First-principles data

When the reaction RuO(dmbd)* → Ru(dmbd)* + O* on Ru(10-11) (dmbd: 2,3-dimethylbutadiene) is calculated with r²SCAN+rVV10//rev-vdW-DF2 (remark: the same calculation in rev-vdW-DF2 missed its lab check), the intrinsic activation energy of the surface step, from the adsorbed reactant is 0.04 eV.
We ran r²SCAN+rVV10//rev-vdW-DF2 on the reaction AlCl3* → AlCl2* + Cl* on Al/Sc-terminated Al3Sc(111) precovered with 2.5 acac per nm² (2.03 nm² cell, acac: acetylacetonate) (remark: the same calculation in rev-vdW-DF2 missed its lab check on clean surfaces' barriers; the layer rearranges into a higher form than its reference, and a lower one may exist; the barrier may be too high, as the path starts above the reactants' lowest state) and found that its intrinsic activation energy of the surface step, from the adsorbed reactant is 0.80 eV.
When the loss of one H atom from adsorbed CH₂OH to the Al/Ru-terminated RuAl(110) surface, leaving CHOH* and H* is calculated with optB88-vdW//rev-vdW-DF2 (remark: the same calculation in rev-vdW-DF2 missed its lab check), the intrinsic activation energy of the surface step, from the adsorbed reactant is 0.10 eV.
When the elementary step HCl* → Cl* + H* on the Si-terminated PtSi(011) surface in the b < a < c axis setting, bearing 7.6 pre-adsorbed Pt per nm² (surface cell area 1.58 nm²) is calculated with RPBE//rev-vdW-DF2 (remark: an adsorbed state may be short-lived; the layer has a lower arrangement that the search missed; the saddle has no imaginary mode on a rigid slab; the reactant is unbound in this method, so this means little), the intrinsic activation energy of the surface step, from the adsorbed reactant is 0.06 eV.
When the elementary step Ir(acac)3* → Ir(CH₃C(O)CC(CH₃)O)(acac)2* + H* on Ir(111) with 3.7 CH₃ nm⁻² preadsorbed (1.61 nm² cell, acac: acetylacetonate) is calculated with r²SCAN+rVV10//rev-vdW-DF2 (remark: the same calculation in rev-vdW-DF2 missed its lab check on clean surfaces' barriers), the intrinsic activation energy of the surface step, from the adsorbed reactant is 0.42 eV and the TS energy shift, covered minus clean surface, gas-referenced is 0.62 eV.
When the reaction NiCp(NO)* → Ni(Cp)* + NO* on Ni-terminated δ-Ni2Si(100) (axes b < a < c) precovered with 7.6 H per nm² (surface cell area 1.05 nm²) is calculated with rev-vdW-DF2 (remark: this method missed its lab check on clean surfaces' barriers; the layer rearranges into a higher form than its reference, and a lower one may exist), the intrinsic activation energy of the surface step, from the adsorbed reactant is 0.56 eV, the transition-state energy referenced to the vapor-phase reactant is -1.79 eV and the TS energy shift, covered minus clean surface, gas-referenced is 0.54 eV.
When splitting of an adsorbed CN species into atomic C and atomic N, both adsorbed on Pt(111) is calculated with RPBE//rev-vdW-DF2 (remark: the saddle has no imaginary mode on a rigid slab; a much lower path may exist), the intrinsic activation energy of the surface step, from the adsorbed reactant is 1.85 eV.
When dissociation of adsorbed CH₂CCHCC into CHCCHCC* and H* on Al-terminated NiAl(100) is calculated with RPBE//rev-vdW-DF2, the intrinsic activation energy of the surface step, from the adsorbed reactant is 0.80 eV.
We ran rev-vdW-DF2 on the dissociation of surface-bound SiCl₃OCH(CH₂N(CH₃)₂)(CH₃) into surface-bound 1-dimethylamino-2-propoxide (dmap) and SiCl₃ on Ni/Si-terminated NiSi(010) (axes b < a < c) (dmap: 1-dimethylamino-2-propoxide) (remark: this method missed its lab check; the surface itself rearranges; it probably has a faster way to split; only an estimate, as no saddle converged) and found that its intrinsic activation energy of the surface step, from the adsorbed reactant is 0.84 eV and its transition-state energy referenced to the vapor-phase reactant is -0.58 eV.
We ran rev-vdW-DF2 on the reaction MoO2(acac)2* → MoO2(CH3C(O)CC(CH3)O)(acac)* + H* on Mo(110) precovered with 4.6 H per nm² (1.75 nm² cell, acac: acetylacetonate) (remark: this method missed its lab check on clean surfaces' barriers; an adsorbed state may be short-lived) and found that its intrinsic activation energy of the surface step, from the adsorbed reactant is 0.70 eV.
We ran rev-vdW-DF2 on the loss of one H atom from adsorbed CH₃C(O)O to the Rh(100) surface, leaving CH₂C(O)O* and H* (remark: this method missed its lab check) and found that its intrinsic activation energy of the surface step, from the adsorbed reactant is 0.59 eV.
We ran optB88-vdW//rev-vdW-DF2 on the reaction Cu(hfac)2* → Cu(CF3C(O)CC(CF3)O)(hfac)* + H* on Al-terminated θ-CuAl2(001) precovered with 2.7 C2H5 per nm² (1.83 nm² cell, hfac: hexafluoroacetylacetonate) (remark: the same calculation in rev-vdW-DF2 missed its lab check on clean surfaces' barriers; the surface itself rearranges; it may split as it lands; a lower path, on which other bonds change too, may exist; further bonds break past the saddle) and found that its intrinsic activation energy of the surface step, from the adsorbed reactant is 2.85 eV.
We ran optB88-vdW//rev-vdW-DF2 on SiF₂I₂* → SiFI₂* + F* on the Mo/Si-terminated (110) surface of tetragonal MoSi₂ (remark: the same calculation in rev-vdW-DF2 missed its lab check; the barrier may be too low, as DFT didn't follow the whole path) and found that its intrinsic activation energy of the surface step, from the adsorbed reactant is 0.79 eV and its transition-state energy referenced to the vapor-phase reactant is -1.40 eV.
We ran r²SCAN+rVV10//rev-vdW-DF2 on the reaction Mo(CH3C(CH2)(CH3)N)((CH3)3CN)(N(CH3)2)2* → Mo((CH3)3CN)(N(CH3)2)2* + CH3C(CH2)(CH3)N* on Mo/N-terminated β-Mo2N(001) (remark: the same calculation in rev-vdW-DF2 missed its lab check) and found that its intrinsic activation energy of the surface step, from the adsorbed reactant is 1.26 eV.
We ran optB88-vdW//rev-vdW-DF2 on the decomposition of surface-bound SiH₃Cl to surface-bound SiH₃ and Cl on Si-terminated IrSi(011) (b < a < c) bearing an Ir precoverage of 19.1 per nm² (surface cell area 1.57 nm²) (remark: the same calculation in rev-vdW-DF2 missed its lab check on clean surfaces' barriers; it may split as it lands; the path may rise further; only an estimate, as no saddle converged; a reactant or product has no intact minimum; further bonds break past the saddle) and found that its intrinsic activation energy of the surface step, from the adsorbed reactant is 0.21 eV.
We ran rev-vdW-DF2 on Si₂H₆* → SiH₃SiH₂* + H* on NiSi₂(111), Si-terminated, 7.8 CO nm⁻² precoverage (surface cell area 1.15 nm²) (remark: this method missed its lab check on clean surfaces' barriers; the surface itself rearranges; the layer rearranges into a lower form than its reference; the layer has a lower arrangement that the search missed; counts from the reactant's rearranged layer; the top may be too high, as its layer is in a higher form than the reactant's; the layer is metastable; only an estimate, as no saddle converged) and found that its intrinsic activation energy of the surface step, from the adsorbed reactant is 0.60 eV.
When the dissociation of adsorbed SiH₄ into adsorbed SiH₃ and H on CH₂CHCH₂-precovered Co/Si-terminated CoSi(100) (3.4 CH₂CHCH₂/nm²) (surface cell area 1.17 nm²) is calculated with RPBE//rev-vdW-DF2 (remark: the layer rearranges into a higher form than its reference, and a lower one may exist; it may split as it lands; the reactant is unbound in this method, so this means little), the intrinsic activation energy of the surface step, from the adsorbed reactant is 0.13 eV.
When the loss of one H atom from adsorbed Hf(NH₂)Cl₂ to the Hf/N-terminated HfN(100) surface, leaving Hf(NH)Cl₂* and H* is calculated with r²SCAN+rVV10//rev-vdW-DF2 (remark: the same calculation in rev-vdW-DF2 missed its lab check; the barrier may be too low, as DFT didn't follow the whole path), the intrinsic activation energy of the surface step, from the adsorbed reactant is 0.69 eV.
When the Ti(CH₃)Cl* → TiCl* + CH₃* step on Al-terminated Al₃Ti(110) already holding 5.7 Al(CH₃)* per nm² (surface cell area 1.4 nm²) is calculated with r²SCAN+rVV10//rev-vdW-DF2 (remark: the same calculation in rev-vdW-DF2 missed its lab check on clean surfaces' barriers; the layer has a lower arrangement that the search missed; the saddle has no imaginary mode on a rigid slab; the search may have missed a lower arrangement of the layer), the intrinsic activation energy of the surface step, from the adsorbed reactant is 0.74 eV and the TS energy shift, covered minus clean surface, gas-referenced is 0.00 eV.
We ran r²SCAN+rVV10//rev-vdW-DF2 on the C54-TiSi₂(111) surface step SiH₂I₂(a) → SiH₂I(a) + I(a) (Si-terminated, 3.7 N(CH₃)₂/nm² preadsorbed) (surface cell area 1.36 nm²) (remark: the same calculation in rev-vdW-DF2 missed its lab check on clean surfaces' barriers; it may split as it lands; the layer rearranges into a higher form than its reference, and a lower one may exist) and found that its intrinsic activation energy of the surface step, from the adsorbed reactant is 0.71 eV.
We ran r²SCAN+rVV10//rev-vdW-DF2 on the decomposition step of surface-bound cyclic C(CF₃)CHC(CF₃)OSiHO to cyclic C(CF₃)CHC(CF₃)OSiO plus adsorbed H on Cu(111) (remark: the same calculation in rev-vdW-DF2 missed its lab check) and found that its intrinsic activation energy of the surface step, from the adsorbed reactant is 0.57 eV.
We ran RPBE//rev-vdW-DF2 on hydrogen transfer from adsorbed SiHBr₂ to the Si-terminated HfSi(210) surface (b < c < a setting) to form adsorbed SiBr₂ and found that its intrinsic activation energy of the surface step, from the adsorbed reactant is 0.89 eV.
When dissociation of adsorbed TiO into adsorbed Ti and adsorbed O on N/Ti-terminated TiN(100) is calculated with rev-vdW-DF2 (remark: this method missed its lab check), the intrinsic activation energy of the surface step, from the adsorbed reactant is 2.40 eV.
We ran rev-vdW-DF2 on the elementary step TaBr₅* → TaBr₄* + Br* on the Al-terminated (110) surface of Al₃Ta at a preadsorbed Al coverage of 17.2 nm⁻² (surface cell area 1.4 nm²) (remark: this method missed its lab check on clean surfaces' barriers; the saddle has no imaginary mode on a rigid slab) and found that its intrinsic activation energy of the surface step, from the adsorbed reactant is 0.20 eV, its transition-state energy referenced to the vapor-phase reactant is -1.15 eV and its TS energy shift, covered minus clean surface, gas-referenced is 1.08 eV.
We ran r²SCAN+rVV10//rev-vdW-DF2 on H loss from SiH₄* to give SiH₃* and H* on the Si-terminated (110) facet of Mo₃Si already carrying 17.7 F adatoms per nm² (surface cell area 1.35 nm²) (remark: the same calculation in rev-vdW-DF2 missed its lab check on clean surfaces' barriers; the surface itself rearranges; it may split as it lands; the barrier may be too high, as the path starts above the reactants' lowest state; the layer rearranges into a higher form than its reference, and a lower one may exist) and found that its intrinsic activation energy of the surface step, from the adsorbed reactant is 2.35 eV.
When the reaction AlH2(dmap)* → AlH(dmap)* + H* on Al-terminated Ni2Al3(10-11) (dmap: 1-dimethylamino-2-propoxide) is calculated with RPBE//rev-vdW-DF2, the intrinsic activation energy of the surface step, from the adsorbed reactant is 0.48 eV and the transition-state energy referenced to the vapor-phase reactant is -0.92 eV.
We ran optB88-vdW//rev-vdW-DF2 on the reaction CoH(PF3)4* → CoH(PF3)3* + PF3* on Si-terminated CoSi2(111) precovered with 8.1 H per nm² (1.49 nm² cell) (remark: the same calculation in rev-vdW-DF2 missed its lab check on clean surfaces' barriers; the layer has a lower arrangement that the search missed; only an estimate, as no saddle converged) and found that its intrinsic activation energy of the surface step, from the adsorbed reactant is 1.61 eV, its transition-state energy referenced to the vapor-phase reactant is 0.58 eV and its TS energy shift, covered minus clean surface, gas-referenced is -0.22 eV.
When the reaction Si2H6* → SiH3SiH2* + H* on Si-terminated TaSi2(10-12) precovered with 11.8 Si per nm² (1.53 nm² cell) is calculated with r²SCAN+rVV10//rev-vdW-DF2 (remark: the same calculation in rev-vdW-DF2 missed its lab check on clean surfaces' barriers), the intrinsic activation energy of the surface step, from the adsorbed reactant is 0.61 eV, the E_a,rev (from separately adsorbed products) is 2.07 eV and the transition-state energy referenced to the vapor-phase reactant is 0.16 eV.
We ran r²SCAN+rVV10//rev-vdW-DF2 on SiCl₃CH₃(ads) → CH₃(ads) + SiCl₃(ads) on Co(0001) (remark: the same calculation in rev-vdW-DF2 missed its lab check; the path may rise further; only an estimate, as no saddle converged; further bonds break past the saddle) and found that its intrinsic activation energy of the surface step, from the adsorbed reactant is 1.03 eV and its transition-state energy referenced to the vapor-phase reactant is 0.44 eV.
We ran optB88-vdW//rev-vdW-DF2 on the dissociation of adsorbed AlCl₃ into adsorbed AlCl₂ and Cl on CH₂CHCH₂-precovered Al/Ir-terminated IrAl(110) (2.9 CH₂CHCH₂/nm²) (surface cell area 1.02 nm²) (remark: the same calculation in rev-vdW-DF2 missed its lab check on clean surfaces' barriers; the saddle has no imaginary mode on a rigid slab) and found that its intrinsic activation energy of the surface step, from the adsorbed reactant is 0.54 eV and its transition-state energy referenced to the vapor-phase reactant is -1.99 eV.